Calculated properties

Formula  Symmetry  Case  Theory  Remark  Result
cubic gallium monoarsenide  -  As-on-Ga antisite defect, most stable configuration of each charge state  HSE06 hybrid DFT  -  Fermi level above EV at which the stable charge state changes between +2 and +1, for a hydrostatic volume change of -1.5% 0.479 eV; Fermi level above EV at which the stable charge state changes between +2 and +1, for a hydrostatic volume change of +1.5% 0.457 eV; defect level E(+2/+1) − Ev, (001) biaxial strain of -2% 0.397 eV; defect level E(+2/+1) − Ev, (001) biaxial strain of +2% 0.309 eV; CTL (+2/+1) referenced to the valence band edge at -1% strain, uniaxial loading along [110] 0.409 eV; CTL (+2/+1) referenced to the valence band edge at +1% strain, uniaxial loading along [110] 0.425 eV
3C-carborundum  F-43m, no. 216  substitutional B impurity at the C site complexed with a substitutional B impurity at the Si site, most stable configuration of each charge state  HSE06 hybrid DFT  not checked against measurements  Fermi level above EV at which the stable charge state changes between +1 and 0, for a hydrostatic volume change of -1.5% 0.058 eV; Fermi level above EV at which the stable charge state changes between +1 and 0, for a hydrostatic volume change of +1.5% 0.032 eV; (+1/0) transition level above the valence band maximum under -2% biaxial (001) in-plane strain, for the lowest-energy orientation 0.085 eV; (+1/0) charge transition level above the VBM at +1% strain under uniaxial stress along [110], most favorable defect orientation 0.033 eV
wurtzite gallium mononitride  P6₃mc, no. 186  substitutional As impurity at the N site complexed with H at an interstitial site, most stable configuration of each charge state  HSE06 hybrid DFT  not checked against measurements  Fermi level above EV at which the stable charge state changes between +1 and -1, for a hydrostatic volume change of -1.5% 2.674 eV; Fermi level above EV at which the stable charge state changes between +1 and -1, for a hydrostatic volume change of +1.5% 2.692 eV; defect level E(+1/-1) − Ev, (001) biaxial strain of -2% 2.503 eV; defect level E(+1/-1) − Ev, (001) biaxial strain of +2% 2.741 eV; (+1/-1) charge transition level above the VBM at -1% strain under uniaxial stress along [100], most favorable defect orientation 2.626 eV; (+1/-1) charge transition level above the VBM at +1% strain under uniaxial stress along [100], most favorable defect orientation 2.687 eV
cubic boron nitride  -  substitutional vanadium impurity at the B site, most stable configuration of each charge state  HSE06 hybrid DFT  not checked against measurements  Fermi level above EV at which the stable charge state changes between 0 and -1, for a hydrostatic volume change of -1.5% 5.555 eV; Fermi level above EV at which the stable charge state changes between 0 and -1, for a hydrostatic volume change of +1.5% 5.456 eV; (0/-1) transition level above the valence band maximum under -2% biaxial (001) in-plane strain, for the lowest-energy orientation 5.466 eV; (0/-1) transition level above the valence band maximum under +2% biaxial (001) in-plane strain, for the lowest-energy orientation 5.165 eV; (0/-1) charge transition level above the VBM at -1% strain under uniaxial stress along [110], most favorable defect orientation 5.444 eV
monoclinic hafnium(IV) oxide  P2₁/c, no. 14  substitutional Mg impurity at the Hf site complexed with the O vacancy, most stable configuration of each charge state  HSE06 hybrid DFT  the supercell may bias an open shell's anisotropy; a doubtful electronic state; its two charges lie on unlike sites or axes; not checked against measurements  Fermi level above EV at which the stable charge state changes between -1 and -2, for a hydrostatic volume change of -1.5% 5.010 eV; Fermi level above EV at which the stable charge state changes between -1 and -2, for a hydrostatic volume change of +1.5% 4.966 eV; defect level E(-1/-2) − Ev, (001) biaxial strain of -2% 5.109 eV; defect level E(-1/-2) − Ev, (001) biaxial strain of +2% 4.882 eV; CTL (-1/-2) referenced to the valence band edge at -1% strain, uniaxial loading along [100] 5.026 eV; CTL (-1/-2) referenced to the valence band edge at +1% strain, uniaxial loading along [100] 4.948 eV
anatase TiO2  I41/amd  N on O's site next to N on O's site, in its lowest form at each charge  HSE06 hybrid DFT  its two charges lie on unlike sites or axes; not checked against measurements  Fermi level above EV at which the stable charge state changes between +4 and +2, for a hydrostatic volume change of -1.5% 2.439 eV; defect level E(+4/+2) − Ev, (001) biaxial strain of -2% 2.419 eV; (+4/+2) charge transition level above the VBM at -1% strain under uniaxial stress along [100], most favorable defect orientation 2.443 eV
wurtzite aluminium nitride  -  substitutional Li impurity at the Al site complexed with a substitutional Ti impurity at the Al site, most stable configuration of each charge state  HSE06 hybrid DFT  its two charges lie on unlike sites or axes; not checked against measurements  Fermi level above EV at which the stable charge state changes between 0 and -1, for a hydrostatic volume change of -1.5% 1.305 eV; Fermi level above EV at which the stable charge state changes between 0 and -1, for a hydrostatic volume change of +1.5% 1.336 eV; defect level E(0/-1) − Ev, (001) biaxial strain of -2% 1.433 eV; defect level E(0/-1) − Ev, (001) biaxial strain of +2% 1.174 eV; (0/-1) charge transition level above the VBM at -1% strain under uniaxial stress along [100], most favorable defect orientation 1.342 eV; (0/-1) charge transition level above the VBM at +1% strain under uniaxial stress along [100], most favorable defect orientation 1.283 eV
indium gallium zinc oxide (InGaZnO₄)  P2/m, no. 10  O vacancy complexed with the Zn vacancy, ordered-cation model, ground-state structure for each q  HSE06 hybrid DFT  the supercell may bias an open shell's anisotropy; a charge isn't stable at this strain; not checked against measurements  Fermi level above EV at which the stable charge state changes between +1 and 0, for a hydrostatic volume change of -1.5% 0.545 eV; Fermi level above EV at which the stable charge state changes between +1 and 0, for a hydrostatic volume change of +1.5% 0.588 eV; defect level E(+1/0) − Ev, (001) biaxial strain of -2% 0.564 eV; defect level E(+1/0) − Ev, (001) biaxial strain of +2% 0.550 eV; CTL (+1/0) referenced to the valence band edge at -1% strain, uniaxial loading along [100] 0.566 eV; CTL (+1/0) referenced to the valence band edge at +1% strain, uniaxial loading along [100] 0.567 eV
theta-Al2O3  C2/m  F on O's site next to a vacancy of Al, in its lowest form at each charge  HSE06 hybrid DFT  the supercell may bias an open shell's anisotropy; not checked against measurements  Fermi level above EV at which the stable charge state changes between 0 and -1, for a hydrostatic volume change of -1.5% 1.148 eV; Fermi level above EV at which the stable charge state changes between 0 and -1, for a hydrostatic volume change of +1.5% 1.224 eV; defect level E(0/-1) − Ev, (001) biaxial strain of -2% 1.039 eV; defect level E(0/-1) − Ev, (001) biaxial strain of +2% 1.344 eV; CTL (0/-1) referenced to the valence band edge at -1% strain, uniaxial loading along [100] 1.149 eV; CTL (0/-1) referenced to the valence band edge at +1% strain, uniaxial loading along [100] 1.222 eV
rhombohedral perovskite lanthanum aluminium oxide  -  O vacancy, most stable configuration of each charge state  HSE06 hybrid DFT  rough, as the host's stress is far from linear; the supercell may bias an open shell's anisotropy; not checked against measurements  Fermi level above EV at which the stable charge state changes between +1 and 0, for a hydrostatic volume change of -1.5% 3.904 eV; Fermi level above EV at which the stable charge state changes between +1 and 0, for a hydrostatic volume change of +1.5% 3.925 eV; defect level E(+1/0) − Ev, (001) biaxial strain of +2% 3.854 eV; (+1/0) charge transition level above the VBM at -1% strain under uniaxial stress along [100], most favorable defect orientation 3.826 eV; (+1/0) charge transition level above the VBM at +1% strain under uniaxial stress along [100], most favorable defect orientation 3.872 eV
diamond cubic Si  Fd-3m  Ge on Si's site next to N on Si's site, in its lowest form at each charge  HSE06 hybrid DFT  -  Fermi level above EV at which the stable charge state changes between 0 and -1, for a hydrostatic volume change of -1.5% 0.840 eV; Fermi level above EV at which the stable charge state changes between 0 and -1, for a hydrostatic volume change of +1.5% 0.891 eV; (0/-1) transition level above the valence band maximum under -2% biaxial (001) in-plane strain, for the lowest-energy orientation 0.690 eV; (0/-1) transition level above the valence band maximum under +2% biaxial (001) in-plane strain, for the lowest-energy orientation 0.722 eV; (0/-1) charge transition level above the VBM at -1% strain under uniaxial stress along [110], most favorable defect orientation 0.764 eV; (0/-1) charge transition level above the VBM at +1% strain under uniaxial stress along [110], most favorable defect orientation 0.816 eV
zinc-blende SiGe  F-43m, no. 216  substitutional Se impurity at the Si site, alloy with ordered site occupancies, energetically preferred defect structure taken separately for each charge  HSE06 hybrid DFT  not checked against measurements  Fermi level above EV at which the stable charge state changes between +2 and +1, for a hydrostatic volume change of -1.5% 0.396 eV; Fermi level above EV at which the stable charge state changes between +2 and +1, for a hydrostatic volume change of +1.5% 0.399 eV; defect level E(+2/+1) − Ev, (001) biaxial strain of -2% 0.284 eV; defect level E(+2/+1) − Ev, (001) biaxial strain of +2% 0.217 eV; CTL (+2/+1) referenced to the valence band edge at -1% strain, uniaxial loading along [110] 0.323 eV; CTL (+2/+1) referenced to the valence band edge at +1% strain, uniaxial loading along [110] 0.353 eV
quartz (silicon(IV) oxide)  P3₂21, no. 154  substitutional Tc impurity at the Si site, most stable configuration of each charge state  HSE06 hybrid DFT  the spin is unsure; the supercell may bias an open shell's anisotropy; not checked against measurements  Fermi level above EV at which the stable charge state changes between +1 and 0, for a hydrostatic volume change of -1.5% 3.406 eV; Fermi level above EV at which the stable charge state changes between +1 and 0, for a hydrostatic volume change of +1.5% 3.353 eV; defect level E(+1/0) − Ev, (001) biaxial strain of -2% 3.412 eV; defect level E(+1/0) − Ev, (001) biaxial strain of +2% 3.340 eV; (+1/0) charge transition level above the VBM at -1% strain under uniaxial stress along [100], most favorable defect orientation 3.397 eV; (+1/0) charge transition level above the VBM at +1% strain under uniaxial stress along [100], most favorable defect orientation 3.367 eV
β-trisilicon tetranitride  P6₃/m, no. 176  Si-on-N antisite defect complexed with H at an interstitial site, most stable configuration of each charge state  HSE06 hybrid DFT  the pair may not be bound; its two charges lie on unlike sites or axes; not checked against measurements  Fermi level above EV at which the stable charge state changes between +2 and 0, for a hydrostatic volume change of -1.5% 1.737 eV; Fermi level above EV at which the stable charge state changes between +2 and 0, for a hydrostatic volume change of +1.5% 1.807 eV; defect level E(+2/0) − Ev, (001) biaxial strain of -2% 1.390 eV; defect level E(+2/0) − Ev, (001) biaxial strain of +2% 2.194 eV; (+2/0) charge transition level above the VBM at -1% strain under uniaxial stress along [100], most favorable defect orientation 1.648 eV; (+2/0) charge transition level above the VBM at +1% strain under uniaxial stress along [100], most favorable defect orientation 1.776 eV
hafnium(IV) silicate (HfSiO₄)  I4₁/amd, no. 141  substitutional B impurity at the Si site, most stable configuration of each charge state  HSE06 hybrid DFT  the supercell may bias an open shell's anisotropy; not checked against measurements  Fermi level above EV at which the stable charge state changes between 0 and -1, for a hydrostatic volume change of -1.5% 1.151 eV; Fermi level above EV at which the stable charge state changes between 0 and -1, for a hydrostatic volume change of +1.5% 1.182 eV; defect level E(0/-1) − Ev, (001) biaxial strain of -2% 1.088 eV; defect level E(0/-1) − Ev, (001) biaxial strain of +2% 1.226 eV; (0/-1) charge transition level above the VBM at -1% strain under uniaxial stress along [100], most favorable defect orientation 1.182 eV; (0/-1) charge transition level above the VBM at +1% strain under uniaxial stress along [100], most favorable defect orientation 1.217 eV
wurtzite zinc monoxide  -  Zn vacancy complexed with H at an interstitial site, most stable configuration of each charge state  HSE06 hybrid DFT  not checked against measurements  Fermi level above EV at which the stable charge state changes between +1 and 0, for a hydrostatic volume change of -1.5% 0.220 eV; Fermi level above EV at which the stable charge state changes between +1 and 0, for a hydrostatic volume change of +1.5% 0.323 eV; defect level E(+1/0) − Ev, (001) biaxial strain of -2% 0.111 eV; defect level E(+1/0) − Ev, (001) biaxial strain of +2% 0.408 eV; (+1/0) charge transition level above the VBM at -1% strain under uniaxial stress along [100], most favorable defect orientation 0.227 eV; (+1/0) charge transition level above the VBM at +1% strain under uniaxial stress along [100], most favorable defect orientation 0.268 eV
hafnium zirconate (HfZrO₄)  Pc, no. 7  substitutional N impurity at the O site complexed with the O vacancy, alloy with ordered site occupancies, energetically preferred defect structure taken separately for each charge  HSE06 hybrid DFT  the supercell may bias an open shell's anisotropy; its two charges lie on unlike sites or axes; not checked against measurements  Fermi level above EV at which the stable charge state changes between +1 and 0, for a hydrostatic volume change of -1.5% 4.007 eV; Fermi level above EV at which the stable charge state changes between +1 and 0, for a hydrostatic volume change of +1.5% 4.052 eV; defect level E(+1/0) − Ev, (001) biaxial strain of -2% 4.007 eV; CTL (+1/0) referenced to the valence band edge at -1% strain, uniaxial loading along [100] 4.019 eV; CTL (+1/0) referenced to the valence band edge at +1% strain, uniaxial loading along [100] 4.040 eV
3C-gallium monophosphide  -  substitutional Cu impurity at the Ga site, most stable configuration of each charge state  HSE06 hybrid DFT  not checked against measurements  Fermi level above EV at which the stable charge state changes between 0 and -1, for a hydrostatic volume change of -1.5% 0.280 eV; Fermi level above EV at which the stable charge state changes between 0 and -1, for a hydrostatic volume change of +1.5% 0.284 eV; (0/-1) transition level above the valence band maximum under -2% biaxial (001) in-plane strain, for the lowest-energy orientation 0.277 eV; (0/-1) transition level above the valence band maximum under +2% biaxial (001) in-plane strain, for the lowest-energy orientation 0.096 eV; (0/-1) charge transition level above the VBM at -1% strain under uniaxial stress along [110], most favorable defect orientation 0.199 eV; (0/-1) charge transition level above the VBM at +1% strain under uniaxial stress along [110], most favorable defect orientation 0.267 eV
C  Fd-3m  Al on C's site next to B on C's site, in its lowest form at each charge  HSE06 hybrid DFT  -  Fermi level above EV at which the stable charge state changes between +1 and 0, for a hydrostatic volume change of -1.5% 0.038 eV; Fermi level above EV at which the stable charge state changes between +1 and 0, for a hydrostatic volume change of +1.5% 0.014 eV; (+1/0) transition level above the valence band maximum under -2% biaxial (001) in-plane strain, for the lowest-energy orientation 0.025 eV
B1 magnesium monoxide  -  substitutional Pb impurity at the Mg site, most stable configuration of each charge state  HSE06 hybrid DFT  the supercell may bias an open shell's anisotropy; not checked against measurements  Fermi level above EV at which the stable charge state changes between +2 and +1, for a hydrostatic volume change of -1.5% 3.011 eV; Fermi level above EV at which the stable charge state changes between +2 and +1, for a hydrostatic volume change of +1.5% 2.926 eV; defect level E(+2/+1) − Ev, (001) biaxial strain of -2% 3.008 eV; defect level E(+2/+1) − Ev, (001) biaxial strain of +2% 2.881 eV; CTL (+2/+1) referenced to the valence band edge at -1% strain, uniaxial loading along [110] 2.953 eV; CTL (+2/+1) referenced to the valence band edge at +1% strain, uniaxial loading along [110] 2.904 eV
baddeleyite (zirconium(IV) oxide)  -  substitutional Sn impurity at the Zr site, most stable configuration of each charge state  HSE06 hybrid DFT  the supercell may bias an open shell's anisotropy; not checked against measurements  Fermi level above EV at which the stable charge state changes between +1 and 0, for a hydrostatic volume change of -1.5% 0.255 eV; Fermi level above EV at which the stable charge state changes between +1 and 0, for a hydrostatic volume change of +1.5% 0.302 eV; defect level E(+1/0) − Ev, (001) biaxial strain of -2% 0.295 eV; defect level E(+1/0) − Ev, (001) biaxial strain of +2% 0.319 eV; CTL (+1/0) referenced to the valence band edge at -1% strain, uniaxial loading along [100] 0.277 eV; CTL (+1/0) referenced to the valence band edge at +1% strain, uniaxial loading along [100] 0.274 eV
zircon-type ZrSiO₄  -  O vacancy complexed with the Si vacancy, most stable configuration of each charge state  HSE06 hybrid DFT  the supercell may bias an open shell's anisotropy; not checked against measurements  Fermi level above EV at which the stable charge state changes between -2 and -3, for a hydrostatic volume change of -1.5% 5.856 eV; Fermi level above EV at which the stable charge state changes between -2 and -3, for a hydrostatic volume change of +1.5% 5.745 eV; defect level E(-2/-3) − Ev, (001) biaxial strain of -2% 5.803 eV; defect level E(-2/-3) − Ev, (001) biaxial strain of +2% 5.806 eV; (-2/-3) charge transition level above the VBM at -1% strain under uniaxial stress along [100], most favorable defect orientation 5.835 eV; (-2/-3) charge transition level above the VBM at +1% strain under uniaxial stress along [100], most favorable defect orientation 5.836 eV
β-gallium sesquioxide  -  substitutional F impurity at the O site complexed with a substitutional Li impurity at the Ga site, most stable configuration of each charge state  HSE06 hybrid DFT  the supercell may bias an open shell's anisotropy; not checked against measurements  Fermi level above EV at which the stable charge state changes between +1 and 0, for a hydrostatic volume change of -1.5% 1.042 eV; Fermi level above EV at which the stable charge state changes between +1 and 0, for a hydrostatic volume change of +1.5% 1.095 eV; defect level E(+1/0) − Ev, (001) biaxial strain of -2% 0.979 eV; defect level E(+1/0) − Ev, (001) biaxial strain of +2% 1.098 eV; CTL (+1/0) referenced to the valence band edge at -1% strain, uniaxial loading along [100] 1.035 eV; CTL (+1/0) referenced to the valence band edge at +1% strain, uniaxial loading along [100] 1.103 eV
sinoite (disilicon dinitride oxide)  -  substitutional Ni impurity at the Si site, most stable configuration of each charge state  HSE06 hybrid DFT  the supercell may bias an open shell's anisotropy; not checked against measurements  Fermi level above EV at which the stable charge state changes between -1 and -2, for a hydrostatic volume change of -1.5% 3.429 eV; Fermi level above EV at which the stable charge state changes between -1 and -2, for a hydrostatic volume change of +1.5% 3.297 eV; defect level E(-1/-2) − Ev, (001) biaxial strain of -2% 3.531 eV; defect level E(-1/-2) − Ev, (001) biaxial strain of +2% 3.204 eV; CTL (-1/-2) referenced to the valence band edge at -1% strain, uniaxial loading along [100] 3.401 eV; CTL (-1/-2) referenced to the valence band edge at +1% strain, uniaxial loading along [100] 3.313 eV